Simulation summary

We ran PET-OMat-S (machine-learned potential) on monoclinic Ta4V4Pd [Cm] and found that its bulk modulus is 183 GPa.
When trigonal Ca3LaZn8 [P3] is calculated with vdW-DF2, the density of states within about 0.4 eV of the Fermi level is 0.543 states/eV per atom.
When silicon at the aluminum position (SiAl) in rhombohedral CoAlF6 [R-3] (1/4 substitution) is calculated with r2SCAN+rVV10 (remark: doubtful: the run may have ended in a false, metastable or unconverged electronic or spin state), the density of states within about 0.4 eV of the Fermi level is 0.224 states/eV per atom, the spin polarisation near the Fermi level is -100 %, the net spin moment of the cell is 15 μB and the largest spin moment on one atom is 3.146 μB.
We ran rev-vdW-DF2 on gold at the rhodium position (Au(Rh)) in tetragonal VRh2Ga [P4/mmm] (1/16 substitution) and found that its density of states within about 0.4 eV of the Fermi level is 0.633 states/eV per atom.
We ran r2SCAN+D3(BJ) on a neutral sulfur vacancy (VS) (next to 3 Zr) in trigonal HfZrSSe3 [P3m1] (48-atom simulation cell) and found that its mean outward shift of the defect site's first shell of neighbours is 0.075 Å and its largest shift of a host atom is 0.076 Å.
We ran DFT (LDA) on antimony at the germanium position (SbGe) in rhombohedral Mg2YCu2Ge2 [R-3m] (1/8 substitution) (remark: doubtful: it includes the strain energy of another functional's geometry) and found that its substitution energy is 0.60 eV.
We ran DFT (LDA) on phosphorus at the arsenic position (PAs) in tetragonal ZnIn2SnAs4 [I-42m] (1/16 substitution) (remark: doubtful: it includes the strain energy of another functional's geometry) and found that its substitution energy is -0.01 eV.
We ran hybrid DFT (HSE06) on the (010) face of rhombohedral SnGeSeTe [R3m] (slab thickness = 10.4 Å) and found that its ionization potential is 4.69 eV.